Relaxed structures from a DFT study of these cases:
- triisobutylaluminium adsorbed on a full inhibitor layer of butanethiol (bound by BuSH → C4H9S* + ½ H2; 5.9 per nm²) on bare Mo(110)
- the reaction Al(iBu)3 → C12H26Al* + H* (by C-H scission; Al(iBu)3 = triisobutylaluminium) at a full inhibitor layer of butanethiol (bound by BuSH → C4H9S* + ½ H2; 5.9 per nm²) on bare Mo(110)
- the reaction [C4H9S]* + Al(iBu)3 → iBu* + [C4H9S]Al(iBu)2 (Al(iBu)3 = triisobutylaluminium) at a full inhibitor layer of butanethiol (bound by BuSH → C4H9S* + ½ H2; 5.9 per nm²) on bare Mo(110)
- the reaction Al(iBu)3 → Al(iBu)2* + iBu* (Al(iBu)3 = triisobutylaluminium) at a full inhibitor layer of butanethiol (bound by BuSH → C4H9S* + ½ H2; 5.9 per nm²) on bare Mo(110)
- triisobutylaluminium adsorbed on a full inhibitor layer of butanethiol (bound by BuSH → C4H9S* + ½ H2; 5.9 per nm²), less one molecule per cell, on bare Mo(110)
- the reaction Al(iBu)3 → C12H26Al* + H* (by C-H scission; Al(iBu)3 = triisobutylaluminium) at a full inhibitor layer of butanethiol (bound by BuSH → C4H9S* + ½ H2; 5.9 per nm²), less one molecule per cell, on bare Mo(110)
- the reaction [C4H9S]* + Al(iBu)3 → iBu* + [C4H9S]Al(iBu)2 (Al(iBu)3 = triisobutylaluminium) at a full inhibitor layer of butanethiol (bound by BuSH → C4H9S* + ½ H2; 5.9 per nm²), less one molecule per cell, on bare Mo(110)
- the reaction Al(iBu)3 → Al(iBu)2* + iBu* (Al(iBu)3 = triisobutylaluminium) at a full inhibitor layer of butanethiol (bound by BuSH → C4H9S* + ½ H2; 5.9 per nm²), less one molecule per cell, on bare Mo(110)

They can include metastable forms and reference structures, such as a clean host or a free molecule. Learned potentials proposed many of the starting structures, and made any amorphous part.

A slab (C32H72Mo88S8), relaxed in r2SCAN+rVV10 with the first 44 atoms held:
200
Lattice="12.9631 0 0 -6.1003 11.8623 0 0 0 27.5" pbc="T T F"
Mo 6.482 0 6
Mo 9.15 0.539 6
Mo 11.819 1.078 6
Mo 1.525 1.618 6
Mo 4.194 2.157 6
Mo 6.863 2.696 6
Mo 9.532 3.235 6
Mo -0.762 3.774 6
Mo 1.906 4.314 6
Mo 4.575 4.853 6
Mo 7.244 5.392 6
Mo -3.05 5.931 6
Mo -0.381 6.47 6
Mo 2.288 7.01 6
Mo 4.957 7.549 6
Mo 7.625 8.088 6
Mo -2.669 8.627 6
Mo 0 9.166 6
Mo 2.669 9.706 6
Mo 5.338 10.245 6
Mo -4.957 10.784 6
Mo -2.288 11.323 6
Mo 0 0 8.223
Mo 2.669 0.539 8.223
Mo 5.338 1.078 8.223
Mo 8.007 1.618 8.223
Mo 10.676 2.157 8.223
Mo 0.381 2.696 8.223
Mo 3.05 3.235 8.223
Mo 5.719 3.774 8.223
Mo 8.388 4.314 8.223
Mo -1.906 4.853 8.223
Mo 0.763 5.392 8.223
Mo 3.431 5.931 8.223
Mo 6.1 6.47 8.223
Mo 8.769 7.01 8.223
Mo -1.525 7.549 8.223
Mo 1.144 8.088 8.223
Mo 3.813 8.627 8.223
Mo 6.482 9.166 8.223
Mo -3.813 9.706 8.223
Mo -1.144 10.245 8.223
Mo 1.525 10.784 8.223
Mo 4.194 11.323 8.223
Mo 11.807 1.092 10.428
Mo -0.757 3.758 10.441
Mo 4.545 4.871 10.437
Mo 7.273 5.373 10.411
Mo 2.295 7.008 10.445
Mo 4.962 7.548 10.437
Mo 7.609 8.095 10.437
Mo -0.006 9.163 10.442
Mo 5.353 10.238 10.446
Mo -2.303 11.351 10.412
Mo 6.509 0.008 10.484
Mo 9.147 0.518 10.457
Mo 1.537 1.623 10.451
Mo 4.197 2.167 10.47
Mo 6.864 2.701 10.451
Mo 9.54 3.225 10.509
Mo 1.902 4.332 10.455
Mo -3.038 5.947 10.461
Mo -0.394 6.455 10.499
Mo -2.661 8.624 10.459
Mo 2.658 9.715 10.45
Mo -4.967 10.771 10.46
Mo 2.661 0.535 12.605
Mo 5.29 1.071 12.64
Mo 10.682 2.152 12.607
Mo 0.406 2.692 12.594
Mo 5.757 3.782 12.569
Mo 8.403 4.344 12.643
Mo 0.829 5.413 12.596
Mo 6.134 6.464 12.56
Mo 8.761 7.001 12.588
Mo 1.183 8.049 12.59
Mo 3.81 8.645 12.556
Mo -3.806 9.723 12.588
Mo -1.169 10.274 12.555
Mo 4.207 11.331 12.6
Mo 6.861 11.843 12.597
Mo 3.061 3.265 12.684
Mo 3.452 5.909 12.662
Mo 6.465 9.137 12.703
Mo 1.489 10.747 12.72
Mo 7.98 1.589 12.794
Mo -1.898 4.854 12.766
Mo -1.457 7.607 12.773
S 7.154 3.244 14.431
S -2.764 6.413 14.403
S 4.838 7.352 14.356
S -0.122 9.184 14.39
S -5.364 10.475 14.438
S 8.914 0.022 14.486
S 3.769 1.705 14.487
S -1.027 3.274 14.464
H 11.338 1.4 15.827
H 10.06 2.629 15.811
H -2.978 11.649 15.774
H 1.937 1.1 15.927
C 11.133 2.468 15.94
H 5.76 10.05 15.908
C 3.002 0.858 15.961
H 4.732 5.692 16.031
H -1.844 9.39 16.013
H 2.35 10.093 15.974
H 5.492 3.301 16.112
C 4.953 6.758 16.112
C -0.769 9.566 16.105
C 6.76 10.446 16.105
C 2.314 11.175 16.126
C 6.561 3.527 16.163
C -2.632 6.52 16.235
H -0.625 10.646 16.211
H 6.686 4.601 16.303
H 1.275 11.478 16.27
H 8.23 6.278 16.372
H 6.008 6.877 16.375
H 6.667 11.503 16.369
H -1.689 6.037 16.5
H -2.564 7.587 16.456
H 0.746 3.152 16.637
H 9.128 4.831 16.795
H 3.006 7.296 16.843
C 9.116 5.92 16.91
H 7.478 8.613 16.983
H 7.074 1.678 17.134
C 4.056 7.423 17.131
H -0.216 7.72 17.066
H 4.217 11.282 17.122
H 4.739 1.119 17.189
C -1.31 3.025 17.25
H 4.25 8.502 17.166
C -0.145 8.798 17.249
C 7.485 9.688 17.198
H -4.426 9.995 17.225
C 3.654 1.277 17.262
C 7.233 2.753 17.273
H 8.316 2.914 17.253
H -1.507 4.101 17.29
H 0.922 9.029 17.315
C 3.185 11.608 17.288
H 9.31 0.837 17.356
H 3.507 2.353 17.421
H 0.344 1.691 17.521
C 0.172 2.774 17.49
H 11.071 2.578 18.07
H -2.859 11.286 18.258
H 4.152 5.71 18.42
C 9.021 6.317 18.381
H 9.075 7.408 18.442
C 3.116 0.493 18.456
H 2.038 0.66 18.549
C 4.314 6.792 18.501
H -1.889 8.865 18.509
H 5.791 9.628 18.52
H 2.635 9.935 18.52
C 6.829 9.979 18.548
C 6.674 3.197 18.625
C -0.832 9.155 18.568
C 2.662 11.027 18.599
H 5.601 2.981 18.656
H 6.764 4.286 18.702
H 0.548 4.505 18.735
H -0.825 10.245 18.685
H 6.773 11.068 18.671
H 1.619 11.341 18.736
C 0.669 3.418 18.776
H 8.033 6.041 18.765
H 5.374 6.92 18.755
H 1.727 3.21 18.949
H -1.865 5.977 18.924
H 10.035 4.617 19.272
C -2.866 5.708 19.269
H 2.388 7.241 19.376
H 0.111 3.057 19.645
C 3.447 7.352 19.617
H 4.886 0.669 19.698
H -0.133 7.428 19.685
H 7.498 8.286 19.735
H 4.512 11.059 19.729
C 3.81 0.853 19.763
H 7.275 1.456 19.772
C 7.37 2.543 19.808
H 8.437 2.779 19.811
H 3.644 8.415 19.779
C -0.186 8.515 19.788
C 7.539 9.375 19.752
H -4.371 9.67 19.774
C 3.49 11.434 19.81
H 9.646 0.658 19.9
H 0.831 8.885 19.928
H 3.674 1.911 20.005
H -2.961 6.054 20.3
H 3.421 0.268 20.599
H 3.63 6.835 20.561
H -0.751 8.734 20.697
H 7.079 9.709 20.685
H 3.063 11.044 20.737
H 6.951 2.882 20.758
